First-principles data

Formula	Symmetry	Case	Functional	Result
MgIn₂GeN₄	I4̄2m	under biaxial strain of -0.5% in the (100) plane	RS-DDH	calculated direct gap E_g,dir 2.099 eV
hexagonal-diamond germanium	P6₃/mmc	-	B3LYP	calculated direct gap E_g,dir 0.878 eV
Ba₃NiO₄	I4/mmm	-	GW (G0W0 from r2SCAN)	calculated direct gap E_g,dir 2.494 eV
ordered Sc₀.₅In₀.₂₅Ga₀.₂₅N	P3m1	+1.6% uniaxial deformation along [0001]	evGW0@r2SCAN	calculated direct gap E_g,dir 2.485 eV
ScGaAl2N4	Cm	-	LC-ωPBE	calculated direct gap E_g,dir 9.927 eV
NaCuHgSiS₄	I4̄	-	hybrid DFT (HSE06)	calculated direct gap E_g,dir 1.957 eV; directional harmonic mean hole mass ⟨1/m_h*⟩⁻¹ 1.526 m₀
Sr2SI2	R-3m	-	B1WC	calculated direct gap E_g,dir 4.472 eV
ordered GeS₀.₂₅Se₀.₂₅Te₀.₅	R3m	P = 3 GPa	hybrid DFT (HSE06)	calculated direct gap E_g,dir 0.724 eV